crystal & space group & method & formation energy [eV per atom] & experiment \\
\hline
KTl$_{2}$CrBr$_{6}$ & R-3 & r²SCAN+U+rVV10 & -1.15 & - \\
BaNi$_{2}$Bi$_{2}$ & C2/m & r2SCAN & -0.38 & - \\
Ba5Cd2As4O2 & C2/m & r²SCAN+rVV10 & -1.63 & - \\
Rb4Cd2PbSn & Amm2 & r2SCAN & -0.27 & - \\
Ba$_{3}$Al$_{2}$(PO$_{4}$)$_{4}$ & P-1 & r2SCAN & -3.02 & - \\
Cs$_{2}$LiScBr$_{6}$ & R-3m & r²SCAN+rVV10 & -2.03 & - \\
sodalite-type zinc monoxide & - & r2SCAN & -1.53 & ZnO (P63mc): formation enthalpy = -348 kJ/mol (298 K) \\
Zr$_{2}$Co$_{3}$Ir & R-3m & r2SCAN & -0.43 & - \\
TlSmMo$_{2}$O$_{8}$ & P4/nnc & r2SCAN & -2.44 & - \\
KBaRhO$_{3}$ & C2/m & r2SCAN & -1.75 & - \\
AuSbSe & C2/c & r²SCAN+rVV10 & -0.17 & - \\
CaPdCu$_{4}$ & P-6m2 & r2SCAN & -0.25 & - \\
LaMg$_{3}$Cu$_{8}$ & R3m & r2SCAN & -0.12 & - \\
LaGaSn$_{2}$ & P4/mmm & r2SCAN & -0.56 & - \\
Sr$_{2}$ScHO$_{3}$ & P4/nmm & r2SCAN & -2.82 & - \\
ScAl & Pbam & r2SCAN & -0.48 & - \\